Simulation summary

At the r²SCAN level, V diffusion along the (101̄2)[12̄10] symmetric tilt grain boundary in hcp Ru (remark: this method missed its lab check; may depend on the cell's width) shows a migration barrier of the V interstitial or interstitialcy (along [10-1-1]) of 2.08 eV.